Calculated properties

β-Ga2O3 (C2/m), K_Ga defect, charge +2, spin 2, on the Ga site with 4 O at a mean 1.84 Å, about C1 symmetry, nucleus: K with 5 O at 2.23 to 3.12 Å, part of the defect, 2.23 Å from the atom with the most spin by PBEsol on HSE06 geometries (remark: a lower, rearranged state exists; the ground state is unsure) -> quadrupole coupling eQVzz/h of ³⁹K 2.58 MHz, net spin on the atom (in its Voronoi cell) 0.076 electrons